substitutional defect (NH)_Te in an unsupported 2H-MoTe$_2$ monolayer / r²SCAN+rVV10 / most stable charge state for E$_F$ at midgap 0.00 e
F on S's site beside a vacancy of S in the same plane in free-standing monolayer 2H-MoS2 / r²SCAN+rVV10 / most stable charge state for E$_F$ at midgap 0.00 e
substitutional defect Ge_S in an unsupported 2H-WS$_2$ sheet one monolayer thick / HSE (remark: a charge is only barely stable) / most stable charge state for E$_F$ at midgap 0.00 e / highest stable charge state 1 e / lower end of the range of stable charges -1 e
freestanding monolayer h-BN with Al substituted at the N site / rev-vdW-DF2 (remark: a further charge may be stable) / most stable charge state for E$_F$ at midgap 0.00 e
C_i (intralayer) in free-standing monolayer 2H-WSe$_2$ / HSE / most stable charge state for E$_F$ at midgap 0.00 e / only stable charge state 0.00 e
Se-substitutional Pt in freestanding ML 1T-PtSe$_2$ / dielectric-dependent range-separated hybrid r²SCAN / most stable charge state for E$_F$ at midgap 0.00 e / only stable charge state 0.00 e
N_S(inner) in freestanding 1L TiS$_3$ / HSE / most stable charge state for E$_F$ at midgap 0.00 e / highest stable charge state 1 e / lower end of the range of stable charges -1 e
selenium ad-atom on a free-standing InSe sheet one layer thick / rev-vdW-DF2 / most stable charge state for E$_F$ at midgap 0.00 e
extra F atom on the surface of free-standing puckered monolayer SnS / HSE / most stable charge state for E$_F$ at midgap -1 e / highest stable charge state 1 e / lower end of the range of stable charges -1 e
W on Mo's site beside an adatom of H in free-standing monolayer 2H-MoSe2 / dielectric-dependent range-separated hybrid r²SCAN / most stable charge state for E$_F$ at midgap 0.00 e / highest stable charge state 1 e / lower end of the range of stable charges -1 e